Computed values

* Au3CuSn4 in P-3m1: MACE-MPA-0 (machine-learned potential) (remark: without LO-TO splitting) highest zone-center phonon frequency 184 cm⁻¹
* AuCuLi<sub>4</sub>Sb<sub>2</sub>(11-20) slab in R3m, thickness t = 9.0 Å: LDA ionization potential 3.43 eV